Calculated properties

r2SCAN gives InNbO4 in F-43m a lowest zone-center optical phonon frequency (negative if imaginary) of 14.19 cm^-1, an average electronic part of the relative permittivity of 2.298, a n_avg (long-wavelength limit, mean over directions) of 1.516 and a refractive index difference ne − no of 0.000.